| Crystal | Symmetry | Case | Method | Remark | Result |
|---|---|---|---|---|---|
| HfO$_{2}$($\bar{1}$11) (monoclinic, clean surface) | - | C atom (in C3H5O2; bonded to 2 O and C) of reacted EtCOOH (split into C3H5O2 (on Hf) and H (on O)), surface coverage 0.76 nm⁻² | r2SCAN on r2SCAN+rVV10 geometries | other products may be lower; less sure, as electrons probably drifted into a level that the hole pulls down | Bader atomic charge q(C) in the core-hole final state, hole charge counted 0.48 e; ΔN$_{Bader}$ of the adsorbate (core-hole state minus ground state, overestimates charge transfer) 0.29 |
| initially clean rutile SnO$_{2}$(110) with 7.0 O atoms per nm² each replaced by 2 Br atoms | - | reaction O(surface) + 2 HBr(g) → 2 Br(surface) + H2O(g), 1.29 nm² surface cell | HSE06//r2SCAN+rVV10 | not checked against measurements; a rebuilt layer, which a real surface needn't reach; sensitive to the slab's thickness | integral reaction energy at this coverage, averaged from zero coverage -0.72 eV; ΔE$_{r}$ averaged over the coverage interval starting at 4.7 nm⁻² and ending at this coverage 0.14 eV |
| amorphous SiO$_{2}$ with 4.1 OH/nm² | - | reaction O-H* + O-Fe(iPr-amd)* → (O)2Fe* + HiPr-amd (later ligand exchange; following O-H* + Fe(iPr-amd)2 → O-Fe(iPr-amd)* + HiPr-amd; the grafted Fe is bonded to one O of the surface; iPr-amd = N,N'-diisopropylacetamidinato), 1.45 nm² surface cell | r2SCAN+rVV10 | not checked against measurements; one patch of a glass that a learned potential made | reaction energy including product desorption, at the best site found 1.22 eV |
| wurtzite GaN | P6$_{3}$mc, no. 186 | sulfur at the nitrogen position paired with fluorine at the nitrogen position, total magnetic moment 0 μB for q = +3 and 1 μB for q = +2, metastable configuration at q = +3 | HISS | one charge is never the lowest (negative U); the pair isn't bound at some charges; this method missed its lab check | E(3+/2+) - E$_{VBM}$ 2.57 eV; E$_{CBM}$ - E(3+/2+) 1.49 eV |
| Ca/Si co-substituted wurtzite GaN with cation-site fractions of 16.7% Ca and 16.7% Si | - | (0001)-oriented film at 0% epitaxial strain, biaxial, one Ga$_{32}$Ca$_{8}$Si$_{8}$N$_{48}$ special quasirandom structure, uniform switching through the hexagonal layered (h-BN-type) phase | r²SCAN | the same calculation in r2SCAN+rVV10 missed its lab check; real films switch at far lower fields | homogeneous-switching coercive field from the path's steepest slope, forward 43.6 MV/cm; theoretical intrinsic coercivity from the steepest slope of the polarization-reversal path, backward 48.2 MV/cm |
| gas-phase reaction LaCp2Et → LaCp2 + Et | - | - | PBE0-D3(BJ) | not checked against measurements | entropy change of the reaction at 298 K and 1 bar 175 J/(mol K) |
| AlN | P6$_{3}$mc, no. 186 | ordered alloy with C substituting for 1 of 8 N atoms, wurtzite, neutral Al$_{8}$N$_{7}$C cell (Cm), pulled along [0001] with lateral and shear stresses relaxed to zero | r²SCAN | the structure may change to another form before the highest stress; the cell distorts with no load, and only one orientation of that was followed | μ$_{tot}$ (per 16-atom cell, 18.4% tensile strain) 1 μB |
| hydroxylated wurtzite ZnO(0001), with 5.6 bridging OH per nm² | - | surface O atom (bonded to H and Zn, and to Zn of the adsorbate; 0.6 Å above the adsorbate-free surface's top heavy atom) beside the adsorbed product of the step O-H* + ZnMe2 → O-ZnMe* + CH4, coverage 0.92 per nm² | r2SCAN ΔSCF on r2SCAN+rVV10 geometries | its lab check passed, but had no case like this; the slab has an unscreened polarization field; the product may have lower forms | core-hole screening contribution to the O 1s BE shift relative to the substrate signal 1.15 eV |
| the reaction SiH3Cl* → SiH3* + Cl* on Si-terminated tetragonal WSi2(112) precovered with 4.8 CH3 per nm² | - | 1.24 nm² cell | harmonic transition-state theory on RPBE//rev-vdW-DF2 | the barrier may be too high, as the path starts above the reactants' lowest state; the surface itself rearranges; the layer rearranges into a higher form than its reference, and a lower one may exist; DFT didn't follow the whole path | 300 °C reverse rate constant per site at unit coverages, log10(k/s⁻¹) 3.1; decadic logarithm of the reactive sticking coefficient at 300 °C in the absence of blocking by the layer -26.2 |
| amorphous In-Ga-Zn oxide (In:Ga:Zn = 1:4:1) | - | Ga atom (bonded to 5 O; to 6 O without the defect; 2.21 Å from the defect) at an O vacancy holding two H (charge +2; as one H on metal and a hydroxyl; the missing O was bonded to 1 In, 1 Ga and 2 Zn; nearest metals Zn at 1.9 Å, Zn at 2.0 Å, Ga at 2.2 Å, In at 2.4 Å and Ga at 3.5 Å) | LAK on r2SCAN geometries | such values missed their lab check; a learned potential made the glass; the structure isn't a minimum in HSE06 | C_Q(⁷¹Ga) 8.4 MHz |
| cubic Y$_{2}$O$_{3}$ | - | hafnium at the yttrium position, charge 0, spin 1/2, on the Y site with 6 O at a mean 2.28 Å, about C1 symmetry, nucleus: Y with 6 O at 2.23 to 2.43 Å, with the most spin | HSE06 | hardly checked against measurements for such a metal; the orbital term is left out, and may be large; the isotropic part lacks core polarization | yttrium-89 principal hyperfine coupling closest to zero -32.0 MHz; intermediate-magnitude principal component of A(⁸⁹Y) -33.4 MHz; yttrium-89 principal hyperfine coupling of greatest magnitude -43.2 MHz |
| [ReO$_{3}$(C$_{2}$H$_{4}$O$_{2}$)(OH)]⁰(aq) | - | distorted trigonal bipyramidal, singlet, ligand bound by 1 carboxyl O, protonated at carboxyl O; ligand, in any protonation state: acetate | B3LYP-D4/C-PCM with no outer waters | - | length of the O–H bond to the most positive H atom 0.978 Å; zero-point vibrational energy (ZPVE) 224.4 kJ mol⁻¹; ligancy of Re 5 |
| rock-salt PbSe | Fm-3m | Ir on Pb's site, with the pure elements as reservoirs | r2SCAN+rVV10 with HSE06 band edges | not checked against measurements | defect formation energy at mid-gap 2.65 eV; most stable charge state with the Fermi level at midgap 1 e |
| clean Si$_{0.5}$Ge$_{0.5}$(100)-p(2×2) with buckled dimers | - | surface Si atom (bonded to Si and 2 Ge, and to Cl of the adsorbate; 0.7 Å below the adsorbate-free surface's top heavy atom) beside intact adsorbed ZrCl4, surface coverage 0.82 nm⁻² | r2SCAN ΔSCF on r2SCAN+rVV10 geometries | its lab check passed, but had no case like this; one random arrangement of the alloy | Si 2p3/2 core-level binding energy (CLBE, from the surface's pre-adsorption vacuum level, aligned to one measured peak) 104.88 eV; XPS chemical shift of Si 2p3/2 from the substrate component 0.67 eV; initial-state part of BE(Si 2p3/2) − BE(substrate Si 2p3/2) 0.59 eV; core-hole screening contribution to the Si 2p3/2 BE shift relative to the substrate signal 0.08 eV |
| Mo(110) (clean) | - | band of the symmetric Mo-C stretch of CH3 bonded to three Mo (mixed with the rock of CH3 bonded to three Mo; one mode per cell) at the reacting site before the step Me* → CH2* + H* (earlier: Me is adsorbed alone), cell area 1.1 nm² | PBEsol | such values missed their lab check in r2SCAN+rVV10 | harmonic wavenumber 396 cm^-1 |
| interstitial Mn in a-SiN:H with 20 at.% H | - | E$_{F}$ at midgap | r2SCAN+rVV10 on r2SCAN geometries | not checked against measurements; the glass is a bond-switching model; no lower charge was tried; the guest binds to a flaw of the glass in some cells | energetically favored charge state 0.00 e |